YbMgAu in Pnma was studied in DFT-r2SCAN, where its interband contribution to ε_2 at 3 eV equals 5.8 and its interband contribution to ε_2 at 5 eV equals 2.9.

Within r²SCAN+rVV10, CaSbSe2F in P4/nmm is found to have an interband contribution to ε_2 at 3 eV of 4.0 and an interband contribution to ε_2 at 5 eV of 3.3.

Within DFT-r2SCAN, LaRu3Si2 in P6/mmm is found to have an interband contribution to ε_2 at 0.5 eV of 28, an interband contribution to ε_2 at 0.75 eV of 45, an interband contribution to ε_2 at 1 eV of 27, an interband contribution to ε_2 at 1.25 eV of 13, an interband contribution to ε_2 at 1.5 eV of 14 and an interband contribution to ε_2 at 2 eV of 19.

Within DFT-r2SCAN, Sc4SiSe3 in I4/mmm is found to have an interband contribution to ε_2 at 3 eV of 9.0 and an interband contribution to ε_2 at 5 eV of 7.1.

Ba2NiOsO6 in Fm-3m was studied in r²SCAN+U, where its interband contribution to ε_2 at 0.5 eV equals 1.3, its interband contribution to ε_2 at 0.75 eV equals 0.08, its interband contribution to ε_2 at 1 eV equals 0.00, its interband contribution to ε_2 at 1.25 eV equals 0.00, its interband contribution to ε_2 at 1.5 eV equals 0.04 and its interband contribution to ε_2 at 2 eV equals 0.46.

Within r²SCAN+rVV10, Ba5P5I3 in C2/m is found to have an interband contribution to ε_2 at 3 eV of 3.5 and an interband contribution to ε_2 at 5 eV of 5.9.

ordered Hf0.5Zr0.5Fe in P4/mmm was studied in DFT-r2SCAN, where its interband contribution to ε_2 at 3 eV equals 22 and its interband contribution to ε_2 at 5 eV equals 12.

Within DFT-r2SCAN, Pd3Cu2As in Cmmm is found to have an interband contribution to ε_2 at 3 eV of 11 and an interband contribution to ε_2 at 5 eV of 6.7.

Hf3Zr3ZnBi2 in P-62m was studied in DFT-r2SCAN, where its interband contribution to ε_2 at 0.5 eV equals 31, its interband contribution to ε_2 at 0.75 eV equals 27, its interband contribution to ε_2 at 1 eV equals 28, its interband contribution to ε_2 at 1.25 eV equals 25, its interband contribution to ε_2 at 1.5 eV equals 23 and its interband contribution to ε_2 at 2 eV equals 19.

CsCl-type LaHg in Pm-3m was studied in DFT-r2SCAN, where its interband contribution to ε_2 at 3 eV equals 7.1 and its interband contribution to ε_2 at 5 eV equals 5.9.

Within DFT-r2SCAN, Zr3TaN4 in R-3m is found to have an interband contribution to ε_2 at 0.5 eV of 80, an interband contribution to ε_2 at 0.75 eV of 40, an interband contribution to ε_2 at 1 eV of 16, an interband contribution to ε_2 at 1.25 eV of 7.9, an interband contribution to ε_2 at 1.5 eV of 4.2 and an interband contribution to ε_2 at 2 eV of 2.2.

Hf3ZrPd12 in P4/mmm was studied in DFT-r2SCAN, where its interband contribution to ε_2 at 3 eV equals 25 and its interband contribution to ε_2 at 5 eV equals 8.5.